crystal	symmetry	method	remark	ΔHf [eV atom⁻¹]
HgBiAsSe	R3m, #160	DFT-HSE06	doubtful: it includes the strain energy of another functional's geometry	-0.05